Calculated properties

Task: estimate the HSE06 result for a (010)-oriented SnCaBa surface (Pnma) (10.5 Å slab).
Answer: ionization potential (IP) 3.06 eV

Task: estimate the LDA result for As_Si in anticotunnite Mg2Si (1-in-16 replacement) (remark: doubtful: it includes the strain energy of another functional's geometry).
Answer: substitutional energy -1.25 eV

Q: What does N12 give for In3AgAu2Y2Ca (Imm2)?
A: The cell volume per atom is 22.6 Å^3/atom.

Q: What does r2SCAN give for neutral V_P (site 3 of 5) in Al6In2P5As3 (P3m1) (periodic cell with 48 atoms) (remark: doubtful: the moment doesn't fit the electron count, so bands are partly filled on this k-mesh)?
A: The M_tot per cell is 0.877 Bohr magnetons and the maximum local spin moment is 0.087 Bohr magnetons.

Task: estimate the r2SCAN result for a (101)-oriented ZnMg2Ba3 surface (P4/mmm) (11.7 Å slab).
Answer: vacuum work function 2.59 eV

Q: What does r2SCAN give for the (110) surface of Rb2Ni3S4 (Fmmm) (7.5 Å film)?
A: The surface energy is 0.85 J m⁻².

Q: What does MS0 give for Al2In4P3Sb2As (R3) (remark: doubtful: it includes the strain energy of another functional's geometry)?
A: The In4Al2P3As3–In4Al2P3Sb3 mixing energy (R3 endmembers as reference) is 7.714 meV/atom.

Task: estimate the r2SCAN result for Mg2V2O7 (C2/m).
Answer: hole eff. mass (directional harmonic avg.) 2.252 m_0